DFT results

Q: What does rev-vdW-DF2//r²SCAN+rVV10 give for bare m-ZrO2(-111) with adsorbed SiH2 (molecular adsorbate, areal density 0.75 nm⁻²) (remark: not checked against measurements; a bond of the surface opens)?
A: The energy of adsorption, negative when adsorption is favorable is -1.90 eV.

Q: What does RPBE-D3//r²SCAN+rVV10 give for AlMe3 adsorbed on α-quartz SiO2(0001) with 9.7 F per nm² (molecular adsorbate, areal density 0.70 nm⁻²) (remark: not checked against measurements; counts from the monomer, though the vapour can be largely dimers; at best metastable, as a reacted form is lower in r2SCAN+rVV10)?
A: The energy of adsorption, negative when adsorption is favorable is -0.33 eV.